Computed values

At the RPBE-D3//r2SCAN+rVV10 level, H$_{2}$O on Si(100)(2×1) with a single OH and a single H on each dimer, the OH groups aligned on one side of the row (intact molecule, surface coverage 0.85 nm^-2) (remark: not checked against measurements) shows an adsorption energy (negative if bound) of -0.58 eV. At the ωB97M-V//r2SCAN+rVV10 level, Ti(OiPr)4 adsorbed on bare Ge(100), with buckled dimers (p(2×2)) (intact molecule, surface coverage 0.39 nm^-2) (remark: the same calculation in r2SCAN+rVV10 missed its lab check) shows an adsorption energy (negative if bound) of -2.01 eV. At the r2SCAN+rVV10 level, Si$_{2}$H$_{6}$ adsorbed on OH-terminated amorphous InGaZnO$_{4}$ (6.9 OH nm⁻²) (intact molecule, surface coverage 0.86 nm^-2) (remark: not checked against measurements; one small patch, and a learned potential made the glass; the surface is metastable, as it has a lower form; at best metastable, as a reacted form is lower in r2SCAN+rVV10) shows an adsorption energy (negative if bound) of -0.54 eV. According to r2SCAN+rVV10, adsorbed GeH$_{4}$ on the Si$_{0.5}$Ge$_{0.5}$(100)-2×1 surface with singly Cl-terminated dimers (one Cl per dimer atom) (intact molecule, surface coverage 0.82 nm^-2) (remark: not checked against measurements; one random arrangement of the alloy) has an adsorption energy (negative if bound) of -0.14 eV. According to RPBE//rev-vdW-DF2, SiH$_{3}$CH$_{3}$/Cu(111) (remark: the same calculation in rev-vdW-DF2 missed its lab check) has an adsorption energy E$_{ads}$ (negative = bound) of 0.38 eV and an energy of formation from CH$_{4}$(g), SiH$_{4}$(g) and H$_{2}$(g) of 0.70 eV. At the CCSD(T)-corrected RPA+rSE//r2SCAN+rVV10 level, EtSH adsorbed on α-cristobalite SiO2(101) with 2.4 OSiMe3 and 2.4 OH per nm² (coverage 0.61 per nm², intact) (remark: not checked against measurements; one of several forms of this termination) shows an adsorption energy (negative if bound) of -0.48 eV. At the r2SCAN+rVV10//rev-vdW-DF2 level, Si$_{2}$H$_{6}$(ads) on Ru(0001) with an initial acetylacetonate coverage of 1.9 per nm² (1.59 nm² cell, acac: acetylacetonate) (remark: the same calculation in rev-vdW-DF2 missed its lab check on clean surfaces; an adsorbate has partly split; it may split as it lands) shows an adsorption energy E$_{ads}$ (negative = bound) of -5.37 eV. At the RPBE-D3//r2SCAN+rVV10 level, Hf(OMe)4 adsorbed on bare Cu2O(111) (coverage 0.81 per nm², intact) (remark: not checked against measurements; counts from the monomer, though the vapour can be largely dimers) shows an adsorption energy (negative if bound) of -3.00 eV. According to RPA@PBEsol//r2SCAN+rVV10, acetylacetone (enol) adsorbed on hydroxylated monoclinic HfO2(-111), with 2.3 terminal OH and 2.3 bridging OH per nm² (intact molecule, surface coverage 0.76 nm^-2) (remark: not checked against measurements; at best metastable, as a reacted form is lower in r2SCAN+rVV10; a bond of the surface opens) has an adsorption energy (negative if bound) of -1.39 eV. At the r2SCAN+rVV10 level, CO$_{2}$ on W(110) bearing a (2×1) half layer of O at threefold sites (intact molecule, surface coverage 0.88 nm^-2) (remark: not checked against measurements; a lower site may have been missed) shows an adsorption energy (negative if bound) of -0.70 eV. At the RPBE//rev-vdW-DF2 level, MoF$_{6}$ on Mo(321) with 10.8 preadsorbed H atoms per nm² (in-plane cell area 1.11 nm²) (remark: the same calculation in rev-vdW-DF2 missed its lab check on clean surfaces; an adsorbed state may be short-lived; a ligand has nearly left the adsorbed molecule) shows an adsorption energy E$_{ads}$ (negative = bound) of -1.02 eV. According to rev-vdW-DF2, Al(CH$_{3}$)$_{3}$ on the γ-TiAl(110) surface terminated by Al (remark: this method missed its lab check; some starts fell apart, so it may be short-lived) has an adsorption energy E$_{ads}$ (negative = bound) of -0.98 eV and a formation energy relative to Al(s), CH$_{4}$(g) and H$_{2}$(g) of 1.03 eV.